DFT results

At the r2SCAN+rVV10 level, a C atom (in C4H11O3Si; bonded to 2 H, O and C; one of 2 alike) of the adsorbed product of the step O-Si(OEt)3* + H2O → O-Si(OH)(OEt)2* + EtOH (earlier: Si(OEt)4 binds at O-H and loses OEt as EtOH) on α-cristobalite SiO2(101) with 4.9 single silanols per nm² (coverage 0.61 per nm²) (remark: the product may have lower forms) shows a bond length d(C-H) of 1.09 Å, a bond length d(C-O) of 1.44 Å, a carbon–carbon bond length of 1.51 Å and a height h above the top non-H atom of the adsorbate-free slab of 1.9 Å.

At the DFT-r2SCAN level, an O atom (of a hydroxyl; neighbours Zn at 1.99 Å (which has 5 O), Zn at 2.00 Å (4 O), In at 2.24 Å (7 O); H at 0.984 Å; 0.98 Å from the defect) at interstitial H (charge -1; as a hydroxyl; nearest metals Ga at 2.4 Å, Zn at 2.5 Å, Zn at 2.6 Å, In at 2.7 Å and In at 2.8 Å) in InGaZnO4 (amorphous, quench rate = 3 K/ps) (remark: such values missed their lab check; a learned potential made the glass; metals trap two of the electrons, and in HSE06 such forms are almost never as stable as charge +1; includes a lasting rearrangement of the glass) shows a C_Q(¹⁷O) of -5.09 MHz and a η (EFG) of 0.43.